{"compound": "Sc5ZrN4", "space_group": "C2/m, #12", "method": "r2SCAN meta-GGA", "shear modulus G [GPa]": 108, "Young's modulus of elasticity [GPa]": 262}
{"compound": "Nb3SeS3", "space_group": "P63/m", "method": "r²SCAN+rVV10", "shear modulus G [GPa]": 51, "Young's modulus of elasticity [GPa]": 129}
{"compound": "Li3SrCaPN4", "space_group": "P21", "method": "r2SCAN meta-GGA", "shear modulus G [GPa]": 56, "Young's modulus of elasticity [GPa]": 134}
{"compound": "VTc2Sb", "space_group": "Fm-3m, #225", "method": "r²SCAN+rVV10", "shear modulus G [GPa]": 110, "Young's modulus of elasticity [GPa]": 288}
{"compound": "akimotoite (MgSiO3)", "method": "r2SCAN meta-GGA", "shear modulus G [GPa]": 134, "Young's modulus of elasticity [GPa]": 333, "experiment": "shear modulus 132 GPa (ilmenite, 298 K, Voigt-Reuss-Hill average); MgSiO3 (phase not stated): Young's modulus 90 GPa (ceramic)"}
{"compound": "Sr3PtBO2N", "space_group": "P4/nmm, #129", "method": "r²SCAN+rVV10", "shear modulus G [GPa]": 64, "Young's modulus of elasticity [GPa]": 161}
{"compound": "BeSnP2", "space_group": "P-4m2, #115", "method": "r²SCAN+rVV10", "shear modulus G [GPa]": 53, "Young's modulus of elasticity [GPa]": 131}
{"compound": "ZrAs", "space_group": "Fm-3m, #225", "method": "r2SCAN meta-GGA", "shear modulus G [GPa]": 68, "Young's modulus of elasticity [GPa]": 173}
{"compound": "InAl3P4", "space_group": "Pmc21", "method": "r2SCAN meta-GGA", "shear modulus G [GPa]": 46, "Young's modulus of elasticity [GPa]": 117}
{"compound": "MoPo2", "space_group": "P63/mmc", "method": "r²SCAN+rVV10", "shear modulus G [GPa]": 26, "Young's modulus of elasticity [GPa]": 63}
{"compound": "NaLi5Ga7AlSb2Te12", "space_group": "P1", "method": "r2SCAN meta-GGA", "shear modulus G [GPa]": 15, "Young's modulus of elasticity [GPa]": 40}
{"compound": "MgCdTe2", "space_group": "P-4m2", "method": "r²SCAN+rVV10", "shear modulus G [GPa]": 13, "Young's modulus of elasticity [GPa]": 36}